Computed values

r2SCAN gives Sc3S2(01-15) surface (space group R-3m) (terminated by Sc over S, Sc and S) a surface energy per unit area of 0.73 J m-2.

r²SCAN+rVV10 gives a random solid solution of Sn(S0.6295Te0.3705)2 (space group P-3m1) an average volume per atom of 27.2 Å³/atom.

r²SCAN with HSE06 band edges gives As on the Ga site in Ga8SbAs7 (space group F-43m) (16e site, x = 0.13, y = 0.13, z = 0.13, in the growth limit that most favours the defect) (remark: further charges may be stable) a defect formation energy E^f for a mid-gap Fermi level of 1.95 eV.

r2SCAN predicts that Be2Ge2AsP3(001) surface (space group C2) (terminated by a half-occupied layer of As over Be, from the bulk band edges) has an IP of 4.83 eV.